DFT results

[HSE06 hybrid DFT] zinc-blende carborundum, Mg_C center, charge q = 0, off-site relaxation of Mg, quasi-interstitial beside the vacant site (remark: from a small supercell, whose images affect the defect strongly): d(Mg–C) for the 3 closest C neighboring Mg or its starting site = 2.10 angstrom, Mg–C bond-stretching force constant k (3 closest C among the neighbours of Mg and of its original site) = 5.6 eV/Å², d(Mg–Si) for the 3 closest Si neighboring Mg or its starting site = 2.26 angstrom, Mg–Si bond-stretching force constant k (3 closest Si among the neighbours of Mg and of its original site) = 12.1 eV/Å², Mg–Si distance (4th nearest Si among the neighbors of Mg and of its original site) = 2.77 angstrom, radial force constant for the 4th shortest Mg–Si contact (counting Si atoms neighbouring Mg or its unrelaxed site) = 2.0 eV/Å²